| crystal | space group | case | functional | result |
|---|---|---|---|---|
| Cs3PdPb5Te | P21/m | spin-restricted | r2SCAN+rVV10 | mean atomic volume 40.9 Å3/atom |
| potassium hexaiodorhenate (K2ReI6) | Fm-3m | - | r2SCAN meta-GGA | net magnetic moment μ 0.00 μB/atom |
| niobium dioxide (NbO2) | Immm | - | r2SCAN+D4 | net magnetic moment μ 0.00 μB/atom |
| ThUCd6 | P-6m2 | - | DFT (PBE) | largest site-resolved magnetic moment 2.62 Bohr magnetons; saturation magnetisation μ_0M_s 0.00 T; Fermi-level spin polarization magnitude 0.0 %; min(E_non-FM) − EFM -79 meV per magnetic atom |